Formula  Space group  Case  Method  Remark  Result
MgZnSe₂(11-20) slab  P3m1, #156  6.1 Å thick layer  PBE+D4  doubtful: it includes the strain energy of another functional's geometry  surface energy σ 0.53 J/m2
RbKH2  R-3m  Na substituting for K, 1 in 7  HSEsol  -  calculated largest energy gap near the Fermi level 4.024 eV; calculated highest occupied to lowest unoccupied eigenvalue gap 4.024 eV